Crystal; Space group; System; Method; Remark; Result
γ′-Co3Ta; -; +0.8% biaxial strain in the (111) plane; PET-MAD-S 1.6 (machine-learned potential); without LO-TO splitting; highest phonon wavenumber at q = 0 (without LO–TO splitting) 259 cm⁻¹
H-phase AlTi2N; -; -; PBEsol+DMFT; -; "maximum long-time d-shell magnetic moment in the paramagnetic phase 0.096 μ_B; highest instantaneous on-site magnetic moment of the d electrons 1.552 μ_B; quasiparticle mass renormalisation 1.166"
Ag2MgSiTe4; I-42m, no. 121; -2% biaxial strain in the (100) plane; SG4; without LO-TO splitting; highest phonon wavenumber at q = 0 (without LO–TO splitting) 353 cm⁻¹
ZnMg4Se2Te3; R3m, no. 160; -; GGA-PBEsol; -; bulk modulus 41 GPa
AgCo2Y; P4/mmm, no. 123; -; GGA-PBEsol; -; bulk modulus 125 GPa
KNa2AsO4; I-42m; -; GGA-PBEsol; -; "shear modulus (VRH average) 20.78 GPa; Hill-averaged Young's modulus 53.84 GPa; elastic stiffness constant C11 101.8 GPa; elastic stiffness constant C12 23.71 GPa; elastic stiffness constant C13 34.24 GPa"
CdSe; Fm-3m; -1% biaxial strain in the (001) plane; PET-OMat-S (machine-learned potential); -; "energy relative to the unstrained structure 1.858 meV/atom; mean in-plane stress σ∥ (positive = tensile) -1.269 GPa"
SnZnPb2Se4; R-3m, no. 166; -; GGA-PBEsol; -; cell volume per atom 25 Å³/atom
CoAuIn4; P4/mmm; -; r²SCAN; -; "mass density 9.249 g/cm3; average nearest-neighbor distance ⟨dNN⟩ 2.698 angstrom; unit-cell parameter a 4.423 angstrom; c 6.563 angstrom; average distance from the Co site to its 8 nearest neighbors 2.668 angstrom"
AlGaNP; R3m, no. 160; at 2 GPa; GGA-PBEsol; -; cell volume per atom 15 Å³/atom
CSi3; P2/m, no. 10; -; optB86b-vdW; -; density of states within about 0.2 eV of the Fermi energy 0.189 states/eV per atom
Mg6SO3Se2; P1, no. 1; at 3 GPa; r²SCAN; -; computed energy gap 3.5 eV
Li3Cl2At; Imm2, no. 44; -; r²SCAN; -; "unit-cell parameter a 4.225 angstrom; b 12.66 angstrom; c 5.597 angstrom; mass density 3.347 g/cm3; average nearest-neighbor distance ⟨dNN⟩ 2.453 angstrom"
AlZnAsSe; R3m, no. 160; -; evGW@r²SCAN; -; computed energy gap 2.9 eV
WGe2; I4/mmm; -1% biaxial strain in the (001) plane; SevenNet-l3i5 (machine-learned potential); -; cell volume per atom 15 Å³/atom
PtZr2Ti; Ama2, no. 40; on the lattice of TiNb2Pt; r²SCAN; -; density of states within about 0.2 eV of the Fermi energy 0.976 states/eV per atom
K2Rb3CsAs2; P3m1, no. 156; -; WC; -; density of states within about 0.2 eV of the Fermi energy 0.592 states/eV per atom
zinc-blende AlN; -; +0.75% uniaxial strain along [111]; SOGGA; -; "energy relative to the unstrained structure 0.723 meV/atom; uniaxial stress (tension positive) 3.090 GPa"
AgGaC4N4; P-43m; -; r²SCAN; -; cell volume per atom 24 Å³/atom
PdZn5; P-62m; -; HSE; -; density of states within about 0.2 eV of the Fermi energy 0.225 states/eV per atom
Cd3MgS2Te2; Amm2, no. 38; -; HSE12; -; "speed of sound (shear waves, polycrystal) 1.851 km s⁻¹; θD from the mean sound velocity 200.7 K"
Zn2Cd2Be3S7; R3m, no. 160; -; GGA-PBEsol; -; formation enthalpy -0.8 eV atom⁻¹
Bi2Se2IBr; Pm, no. 6; -; SevenNet-l3i5+D3(BJ) (machine-learned potential); -; cell volume per atom 33 Å³/atom
ordered Mg0.8Zn0.2O; R3m, no. 160; -; r²SCAN; -; lowest optical-branch frequency at the BZ center (negative for an imaginary mode) 74.14 cm⁻¹